At the r2SCAN+rVV10 level, LiScAl2 [F-43m] shows a theoretical energy gap of 0.0 eV. According to r2SCAN, Mo4O9F3 [R3, #146] has a theoretical energy gap of 0.0 eV.